First-principles data

tetragonal In$_{2}$Te (P4/nmm), wavelength: 800, thickness: 10 | DFT-PBEsol | C* (CIE L*C*h): 1 | solar-weighted absorptance of a planar surface: 32 % | light transmittance τ$_{v}$ of a layer of thickness 10 nm under daylight illumination: 12 % | hyperbolic bandwidth: 0.00 eV | variation of reflectance R with polarisation at 800 nm: 0 points
orthorhombic BaCa$_{2}$Au$_{4}$ (Immm), wavelength: 633, thickness: 10 | DFT-PBE | C* (CIE L*C*h): 10 | solar-weighted absorptance of a planar surface: 45 % | light transmittance τ$_{v}$ of a layer of thickness 10 nm under daylight illumination: 41 % | hyperbolic bandwidth: 0.00 eV | variation of reflectance R with polarisation at 633 nm: 29 points